Computed values

formula & space group & case & functional & remark & result \\
\hline
Ca2IrGaO6 & C2/m & - & DFT (PBEsol) & - & average DOS within approximately ±0.2 eV of the Fermi level 0.551 states/eV per atom; spin polarization near EF -33.70 %; maximum local spin moment 0.867 μB \\
NiCo2Ge2 & P4/mbm & under 5 GPa pressure & GAM & - & average DOS within approximately ±0.2 eV of the Fermi level 0.750 states/eV per atom \\
WCo5 & Cmmm & - & PBEsol+SOC & - & average DOS within approximately ±0.2 eV of the Fermi level 1.231 states/eV per atom; maximum local spin moment 1.230 μB; maximum on-site orbital magnetic moment (absolute value) 0.069 μB \\
PbRhO3 & P63/mmc & cell parameters taken from BaRhO3 & WC & - & average DOS within approximately ±0.2 eV of the Fermi level 0.555 states/eV per atom \\
ScAl2C6 & P6/mmm & cell parameters taken from ScAl2B6 & DFT (r2SCAN) & - & average DOS within approximately ±0.2 eV of the Fermi level 0.351 states/eV per atom \\
AgCuPS4 & I-4 & +1.5% biaxial strain in the (001) plane & DFT-LDA & doubtful: the average over energy may be far from the value at the Fermi level itself, and can even change the other way & average DOS within approximately ±0.2 eV of the Fermi level 0.599 states/eV per atom \\
Hf5Zn2Al & I4/mmm & - & hybrid DFT (HSE06) & - & average DOS within approximately ±0.2 eV of the Fermi level 0.691 states/eV per atom; Voigt–Reuss–Hill shear modulus 51.44 GPa; E_VRH 132.9 GPa; C11 165.4 GPa; C12 76.97 GPa; C13 85.70 GPa \\
Mn3Ni5 & Cmmm & -1% [010] uniaxial strain & SOGGA & - & average DOS within approximately ±0.2 eV of the Fermi level 0.866 states/eV per atom; spin polarization near EF 19.16 %; maximum local spin moment 3.275 μB \\
VCu3 & P4/mmm & - & WC & - & average DOS within approximately ±0.2 eV of the Fermi level 0.742 states/eV per atom; average band velocity magnitude at EF 3.638 10⁵ m/s \\
MgCrO3 & Cmcm & - & DFT (PBEsol) & - & average DOS within approximately ±0.2 eV of the Fermi level 0.729 states/eV per atom; spin polarization near EF 98.83 %; maximum local spin moment 1.876 μB \\
FeCo2Ru5 & Cmmm & cell parameters taken from FeCo2Ni5 & hybrid DFT (HSE06) & - & average DOS within approximately ±0.2 eV of the Fermi level 0.571 states/eV per atom \\
V2S3Se & P3m1 & - & DFT-LDA & - & average DOS within approximately ±0.2 eV of the Fermi level 0.886 states/eV per atom; spin polarization near EF -13.61 %; maximum local spin moment 0.443 μB \\